formula & symmetry & case & method & remark & result \\
\hline
PZT 50/50 (Pb$_2$ZrTiO$_6$) & R3m & Sn$_{Pb}$ defect, 3a site, CN = 9 (O), d$_{avg}$ = 2.77 Å & DFT-r2SCAN & - & distance between Sn and its nearest neighbor O in the +2 charge state 2.04 angstrom; off-center displacement of Sn (charge state +2) 0.54 angstrom; distance between Sn and its nearest neighbor O in the 0 charge state 2.22 angstrom; off-center displacement of Sn (charge state 0) 0.24 angstrom \\
hafnon (hafnium silicate) & - & Sn$_{Hf}$ defect & DFT-r2SCAN & - & distance between Sn and its nearest neighbor O in the -2 charge state 2.29 angstrom; off-center displacement of Sn (charge state -2) 0.00 angstrom \\
zirconia (ZrO$_2$) & P4$_2$/nmc & Sn$_{Zr}$ defect & DFT-HSE06 & this charge state isn't settled & distance between Sn and its nearest neighbor O in the +2 charge state 2.00 angstrom; off-center displacement of Sn (charge state +2) 0.07 angstrom; distance between Sn and its nearest neighbor O in the 0 charge state 2.00 angstrom; off-center displacement of Sn (charge state 0) 0.01 angstrom; distance between Sn and its nearest neighbor O in the -2 charge state 2.35 angstrom; off-center displacement of Sn (charge state -2) 0.00 angstrom \\